First-principles data

At the DFT (r2SCAN) level, AuCoLa2C (#123) shows a volume per atom of 21 Å3/atom.
At the r²SCAN+SOC level, a neutral C interstitial in Y2PdAg (P4/mmm) (32-atom cell, from the pure elements) shows a ΔEf of 0.1 eV.
According to rVV10, In replacing Sn (In_{Sn}) (6-fold site) in Sn2Ca (#166) (1 of 16 replaced) has a mean density of states in a window of roughly ±0.4 eV centred on EF of 0.155 states/eV per atom.
At the DFT-PBEsol level, SnGaBaSb3 (#11) shows a lattice constant a of 9.177 Å, a b lattice parameter of 4.496 Å, a c-axis length of 9.258 Å, a density of 6.040 g/cm³, a ⟨dNN⟩ of 2.911 Å and a cell angle beta (conventional cell) of 95.82 °.
According to AM05, Bi replacing Sb (Bi_{Sb}) in InHf6Sb (#200) (1 of 4 replaced) (remark: doubtful: it includes the strain energy of another functional's geometry) has a ΔE_sub of 0.9 eV.
At the hybrid DFT (HSE06) level, a neutral Hf-on-Ba antisite defect (Hf_{Ba}) (6-fold site) in HfBa2S4 (#11) (supercell of 28 atoms) shows a calculated widest gap in the density of states around EF of 2.447 eV, a calculated E_LUMO − E_HOMO of 0.557 eV, a net spin magnetisation per cell of 2 μ_B and a largest local spin magnetic moment μ_spin of 0.682 μ_B.
According to SCAN, a neutral missing Pt atom (V_{Pt}) in Pt2Ru3 (#139) (supercell of 25 atoms) has a mean density of states in a window of roughly ±0.4 eV centred on EF of 1.014 states/eV per atom.
At the HSE12s level, the (101) surface of Sr3Co2O4Cl2 (I4/mmm) (3.8 Å film) shows a total magnetic moment per atom of 0.5 μB/atom.
At the DFT-PBEsol level, Pd substituting for Cu (6-fold site) in CuFeSb (R-3m) (1 in 8) shows a ΔE_sub of 0.0 eV.
According to PET-OMAD-S (machine-learned potential), a neutral Al-on-Rh antisite in BaRhAl6 (P4/mmm) (32-atom cell, from the pure elements) has a ΔEf of 2.1 eV.
At the DFT-PBEsol level, P replacing N (P_{N}) (next to 2 In and 4 Sc) in GaInSc2N4 (#47) (1 of 16 replaced) shows a calculated E_LUMO − E_HOMO of 0.000 eV.
At the DFT-PBEsol level, Ca replacing Mg (Ca_{Mg}) (site 3 of 3) in InMg5 (#12) (1 of 45 replaced) shows a ΔE_sub of -0.1 eV.
According to DFT-PBEsol, the (100) surface of AlBiO3 (#62) (8.1-Å-thick slab) has a calculated band gap of 2.5 eV.
According to DFT (r2SCAN), MgCd2Hg2S5 (I-4m2) has a conduction-band effective mass of 0.14 m_0.
At the DD-RSH-CAM level, Cs4HF3 (#221) shows a calculated widest gap in the density of states around EF of 5.896 eV and a calculated E_LUMO − E_HOMO of 5.896 eV.
At the DFT (r2SCAN) level, In2TeS4 (I4/m) shows a calculated widest gap in the density of states around EF of 1.863 eV and a calculated E_LUMO − E_HOMO of 1.863 eV.